Calculated properties

BaAg2Al2(1 0 0) surface [P4/nmm, no. 129], 4.6 Å thick film
functional: r2SCAN+SOC
remark: doubtful: it includes the strain energy of another functional's geometry
surface energy: 0.75 J/m²

CrRh5(10-10) surface [P-62m, no. 189], 8.0 Å thick film
functional: optB88-vdW
remark: doubtful: it includes the strain energy of another functional's geometry
surface energy: 2.88 J/m²